We ran r²SCAN with HSE06 band edges on an Al-on-Ti substitution in Pb3ZrTi2O9 (Pmm2) (remark: further charges may be stable) and found that its unpaired electrons (charge 0) is 1 and its unpaired electrons (charge -1) is 0.00.